[RPBE ΔSCF on r2SCAN+rVV10 geometries] Ru(0001)-p(2×2)-O (θ = 1/4, hcp sites), surface Ru atom (bonded to 9 Ru, and to O of the adsorbate; 1.2 Å below the adsorbate-free surface's top heavy atom) beside intact adsorbed iPrOH, coverage = 0.99/nm2: Ru 3d5/2 core-level binding energy relative to EF (calibrated against one experimental peak) = 279.73 eV, Ru 3d5/2 binding energy shift relative to the substrate peak = -0.26 eV
[RPBE ΔSCF on r2SCAN+rVV10 geometries] clean RuAl(110), surface Ru atom (bonded to 6 Al and 4 Ru, and to Cl of the adsorbate; level with the adsorbate-free surface's top heavy atom; one of 3 alike) beside reacted WCl6 (split into Cl4W (on Al and Ru) and 2 × Cl (on Al and Ru)), coverage = 1.00/nm2 (remark: its lab check passed, but had no case like this; its calibration, in a metal, may not carry over; other products may be lower): Ru 3d5/2 core-level binding energy relative to EF (calibrated against one experimental peak) = 278.71 eV